According to LMBJ, MgCdAgInS4 (Cm) has an effective mass of electrons of 0.29 mₑ.

At the PBEsol level, the (11-20) facet of rhombohedral Mg2Cd3Te5 (R3m) (4.6 Å thick) shows a surface energy σ of 0.27 J/m².

According to LDA, the (010) facet of orthorhombic TaWMo2 (Immm) (9.0 Å thick) (remark: doubtful: it includes the strain energy of another functional's geometry) has a surface energy σ of 3.23 J/m².

At the r2SCAN+rVV10 level, neutral tantalum on the iridium site in tetragonal TaIrCo6 (P4/mmm) (supercell of 32 atoms) shows an electronic density of states near the Fermi level (within about 0.4 eV) of 0.787 states/eV per atom, a spin polarization near the Fermi level of -54.90 %, a total spin magnetic moment of the cell of 30.55 μ_B and a maximum atom-resolved spin moment of 1.661 μ_B.